Calculated properties

r²SCAN run on Ba2Cu13Sc2 (R3m, no. 160) finished: volume = 19.9 Å³ per atom